{"compound": "TiPtS3Te", "space_group": "Cm, monoclinic", "method": "rVV10", "bulk modulus B [GPa]": 41}
{"compound": "La2Pt4Ga3Si", "space_group": "P-4m2", "system": "neutral Pt-on-Ga antisite (5-fold site), 30-atom cell", "method": "HSE06", "density of states within about 0.4 eV of the Fermi energy [states/eV per atom]": 0.446}
{"compound": "WMo2O8 (tungsten molybdenum oxide)", "space_group": "P-3m1, trigonal", "system": "ultrathin sheet, 1 layer", "method": "r2SCAN+rVV10", "E_f [eV atom⁻¹]": -2.01}
{"compound": "Nb3S4 (niobium sulfide)", "space_group": "P-3m1, trigonal", "lab value": "Nb3S4 (P63/m): band gap 0 eV (a metal, no gap)", "method": "vdW-DF3-opt2", "theoretical electronic band gap [eV]": 0.00}
{"compound": "ZrNbIr10 intermetallic", "space_group": "C2/m, monoclinic", "method": "AM05", "remark": "doubtful: it includes the strain energy of another functional's geometry", "E_f [eV atom⁻¹]": -0.39}
{"compound": "Ti3Pd2PtIn3", "space_group": "P-62m", "method": "HSE06", "second-order elastic constant C13 [GPa]": 87.12, "second-order elastic constant C33 [GPa]": 171.9, "second-order elastic constant C44 [GPa]": 52.26, "max. Γ phonon freq. (computed cell) [1/cm]": 233.1, "largest atomic spin magnetic moment [Bohr magnetons]": 0.726, "VRH Poisson's ratio": 0.315}
{"compound": "La4InTe3 (lanthanum indium telluride)", "space_group": "I4/mmm, tetragonal", "method": "r2SCAN", "lattice parameter a [Å]": 6.517, "lattice constant c [Å]": 13.08}
{"compound": "dititanium nitride(10-10)", "space_group": "P-31m, trigonal", "system": "11.8 Å film", "method": "HISS", "remark": "doubtful: it includes the strain energy of another functional's geometry", "surface energy σ [J/m^2]": 2.37}
{"compound": "HfZr2NbN4 (hafnium zirconium niobium nitride)", "space_group": "P4/mmm, tetragonal", "system": "(110) slab, 11.2 Å film", "method": "PBEsol", "workfunction [eV]": 2.53}
{"compound": "TlZnCl3 (thallium zinc chloride)", "space_group": "C2/m, monoclinic", "system": "(001) slab, 19.4 Å film", "method": "HSE06", "remark": "doubtful: the cell may not be fully relaxed", "film thickness (nucleus to nucleus) [Å]": 17.45}
{"compound": "TiAu4 intermetallic", "space_group": "C2/m, monoclinic", "system": "palladium on the titanium site, 1 in 6", "method": "LDA", "density of states within about 0.4 eV of the Fermi energy [states/eV per atom]": 0.494}
{"compound": "silver aluminium sulfide", "space_group": "P3m1, trigonal", "system": "tungsten on the silver site, 1 in 9", "method": "LDA", "total spin moment per cell [Bohr magnetons]": 2.927, "largest atomic spin magnetic moment [Bohr magnetons]": 1.598}